Computed values

At the r2SCAN+rVV10 level, wurtzite GaN with Lu on 33.3% of the cation sites ((0001) film at -2% biaxial strain, one quasi-random Ga32Lu16N48 cell) (remark: not checked against measurements) shows a lattice parameter a of 3.291 Å and a lattice parameter c of 5.372 Å.